Computed values

crystal & case & theory & remark & vacancy-mechanism activation energy referenced to W self-diffusion, ΔE_m − E_b with E_b positive for attraction [eV] \\
\hline
Be on W's site in amorphous WN & mean over sites & PBEsol on r2SCAN geometries & not checked against measurements; a learned potential made the glass; some hops differ from the host atom's; only 1 site gave a value; sites were chosen for an easy hop of the host's atom & -1.05 \\